First-principles data

B6 F40 Mg3 Si4 [P-3, No. 147], gap: G0W0, wavelength: 150, thickness: 500
functional: r2SCAN with independent particles and G0W0's gap, at 150 nm
refractive index at 150 nm, if that lies below the direct gap: 1.30
birefringence at 150 nm, if that lies below the direct gap: 0.002